Computed values

1. Rb2LiVO4 in Pc, monoclinic: r²SCAN+rVV10 net moment 0.00 μB/atom
2. GeSeS in I2_12_12_1, orthorhombic: HSE06 hybrid DFT net moment 0.00 μB/atom
3. CsAcHg4 in P6/mmm: r2SCAN meta-GGA net moment 0.00 μB/atom
4. La2PdSb2 in P-4m2, tetragonal: r²SCAN+rVV10 net moment 0.00 μB/atom
5. Ag4CuI4Br in I-4: r²SCAN+rVV10 net moment 0.00 μB/atom
6. ThBiSb in P4/nmm, tetragonal: r²SCAN+rVV10 net moment 0.00 μB/atom
7. Zn2GaSbN4 in I-4, tetragonal: r2SCAN meta-GGA net moment 0.00 μB/atom
8. K3TcO2(CN)4 in P-1, triclinic: r²SCAN+rVV10 net moment 0.00 μB/atom
9. K2LiScH6 in Fm-3m, cubic: r²SCAN+rVV10 net moment 0.00 μB/atom
10. RbGaSb2 in P2_1/m, monoclinic: r²SCAN+rVV10 net moment 0.00 μB/atom
11. NaCa2BiH2 in Cmcm: r2SCAN meta-GGA net moment 0.00 μB/atom
12. Li4Mg3O in P-3m1, trigonal: r2SCAN meta-GGA net moment 0.00 μB/atom
13. beta-lithium orthophosphate: r2SCAN meta-GGA net moment 0.00 μB/atom
14. Ba2Hg2InSn in P-6m2, hexagonal: DFT (PBEsol) net moment 0.00 μB/atom
15. LaCu2In in Fm-3m, cubic: r2SCAN meta-GGA net moment 0.00 μB/atom
16. plumbous bromide (PbBr2) in P2_1/m, monoclinic: r2SCAN meta-GGA net moment 0.00 μB/atom